First-principles data

Formula & System & Method & Remark & Result \\
\hline
amorphous-phase Y$_2$O$_3$ & one N2 molecule & PBE0-D3(BJ) on r²SCAN+rVV10 geometries & not checked against measurements; a learned potential made the glass; in some cells the gas is partly an ion, which semilocal DFT favours, or a lower path may be missing, or counted from a lower form of the glass, or one of the path's saddles is unconfirmed, so the barrier may be too low & median of E$_{TS}$ − E$_{min}$ for diffusion over 5 cells (TS: highest point of the easiest path through the glass, min: lowest-energy site) 2.67 eV \\
amorphous-phase TiSi$_2$O$_6$ & one NO molecule & PBE0-D3(BJ) on r²SCAN+rVV10 geometries & not checked against measurements; a learned potential made the glass; the search can miss sites where the gas takes an electron or reacts; in some cells counted from a lower form of the glass, or the top is approximate, as no saddle converged & median of E$_{TS}$ − E$_{min}$ for diffusion over 5 cells (TS: highest point of the easiest path through the glass, min: lowest-energy site) 1.19 eV \\
amorphous-phase ZnSnO$_3$ & one Ne atom, at one cell's bottleneck, in a ring of 4 Sn, 1 Zn and 5 O atoms, centred 1.63 Å from the nearest atom of the undisturbed glass, closest contact Ne to O 2.20 Å & r²SCAN+rVV10 & not checked against measurements; a learned potential made the glass; the energy may include a settling of the glass; a lower site may be missing & activation energy for diffusion, from the most stable site to the top of the easiest path through the glass 1.57 eV \\
amorphous-phase GeSe$_2$ & one HCl molecule, single-cell bottleneck, center-to-nearest-atom distance 1.69 Å in the pristine glass, closest approach 2.20 Å between H and Se & r²SCAN on r²SCAN+rVV10 geometries & not checked against measurements; a learned potential made the glass; the gas only turns or shifts at the saddle; the barrier is only a lower bound for its path; a lower path may be missing; counted from a lower form of the glass; the top is approximate, as no saddle converged & activation energy for diffusion, from the most stable site to the top of the easiest path through the glass 1.19 eV \\
amorphous-phase Hf$_2$Si$_2$O$_5$N$_2$ & one Ar atom, at one cell's bottleneck, in a ring of 1 Hf, 5 Si, 4 N and 2 O atoms, centred 2.06 Å from the nearest atom of the undisturbed glass, closest contact Ar to O 2.43 Å & r²SCAN on r²SCAN+rVV10 geometries & not checked against measurements; a learned potential made the glass; the energy may include a settling of the glass & activation energy for diffusion, from the most stable site to the top of the easiest path through the glass 2.73 eV \\
amorphous La2Si2O7 & one Kr atom & r²SCAN+rVV10 & not checked against measurements; a learned potential made the glass; in some cells a lower path may be missing, or the top is approximate, as no saddle converged, or what the saddle joins is unconfirmed, or one of the path's saddles is unconfirmed, so the barrier may be too low, or the energy may include a settling of the glass, or the gas only turns or shifts at the saddle, or counted from a lower form of the glass & median of E$_{TS}$ − E$_{min}$ for diffusion over 5 cells (TS: highest point of the easiest path through the glass, min: lowest-energy site) 3.03 eV; ZPE-corrected diffusion barrier (highest point on the lowest-barrier path through the glass, relative to the most stable site, median of 5 cells) 3.03 eV \\
amorphous-phase LaAlO$_3$ & one He atom, at one cell's bottleneck, in a ring of 3 Al, 1 La and 4 O atoms, centred 2.04 Å from the nearest atom of the undisturbed glass, closest contact He to O 2.20 Å & PBE0-D3(BJ) on r²SCAN+rVV10 geometries & not checked against measurements; a learned potential made the glass; a lower site may be missing & activation energy for diffusion, from the most stable site to the top of the easiest path through the glass 0.86 eV \\